Computed values

triclinic MgSb2O2(PO4)2 (P1) | r2SCAN | zz component of the Mg electric-field-gradient tensor in its principal axis system 2.87 ×10²¹ V/m² | ηQ(Mg) 0.96 | magnitude of CQ(Mg) 13.8 MHz | highest Mg NQR frequency 3.68 MHz
MoCu5 (P4/mmm) | r2SCAN | zz component of the Mo electric-field-gradient tensor in its principal axis system -2.55 ×10²¹ V/m² | ηQ(Mo) 0.00 | magnitude of CQ(Mo) 1.36 MHz | highest Mo NQR frequency 0.407 MHz